monoclinic InAgCl4 in C2/m by PBE+D3(BJ) (remark: doubtful) → interaxial angle β in the conventional cell 102.2 deg, mean Ag-site bond distance (CN = 4) 2.731 Å
monoclinic HgNaAsS3 in Cc by GGA-PBE (remark: doubtful) → interaxial angle β in the conventional cell 113.0 deg
monoclinic NbAgO3 in C2/m by GGA-PBEsol (remark: doubtful) → interaxial angle β in the conventional cell 107.6 deg
monoclinic Cu2NBr in C2 by LDA (remark: doubtful) → interaxial angle β in the conventional cell 90.76 deg
monoclinic RuMoN2 in C2/c by GGA-PBE → interaxial angle β in the conventional cell 90.64 deg